formula & symmetry & system & functional & remark & energy of substitution [eV] \\
\hline
TiSiO$_{4}$ (titanium orthosilicate) & Cmmm & Ta-on-Ti substitution, 1 out of 4 & PBE & doubtful: it includes the strain energy of another functional's geometry & 0.87 \\
SrCu$_{2}$O$_{2}$ & Fddd & Lu-on-Sr substitution, 1 out of 6 & PBE & - & 0.45 \\
TiNbCo$_{4}$ & F-43m & Ni-on-Co substitution, 1 out of 16 & r2SCAN+rVV10 & doubtful: it includes the strain energy of another functional's geometry & 0.02 \\
KPd$_{2}$O$_{3}$ & R-3m & Ba-on-K substitution, 1 out of 8 & r2SCAN+rVV10 & doubtful: it includes the strain energy of another functional's geometry & -1.88 \\
GeSi$_{5}$N$_{8}$ & R-3m & S-on-N substitution (next to 4 Si), 1 out of 16 & r2SCAN+D3(BJ) & doubtful: it includes the strain energy of another functional's geometry & 4.72 \\
InGaSe$_{2}$ & P-3m1 & Ge-on-Ga substitution, -1.2% biaxial strain in the (0001) plane, 1/8 doping & LDA & doubtful: it includes the strain energy of another functional's geometry & 1.41 \\
TiCrP & P-62m & Nb substituting for Cr, 1 in 9 & r2SCAN & - & 0.45 \\
TiMoN$_{2}$ & P-3m1 & C-on-N substitution, 1 out of 18 & PBEsol & - & 2.07 \\